Simulation summary

an O vacancy near the interface of orthorhombic HfO2(100) on amorphous SiO2, 5.0 Å into the amorphous SiO2 from interface 1, total charge 0, reaction: Si-Si + a free H atom → Si• + H-Si, or a bridge of H | HISS (remark: one path at one site in one model; an end point may not be fully relaxed; may include a change elsewhere in the stack; not checked against measurements) | energy of the initial state relative to the neutral site alone and a free H atom 0.03 eV
a-Al2O3/a-SiO2 interface with a nearby oxygen vacancy, 6.1 Å into the amorphous SiO2 from interface 1, total charge 0, reaction: among the atoms of Si-Si + a free H atom, a step that forms Si-H | HISS (remark: one path at one site in one model; not checked against measurements) | energy of the initial state relative to the neutral site alone and a free H atom 0.01 eV | energy of the final state relative to the neutral site alone and a free H atom -3.54 eV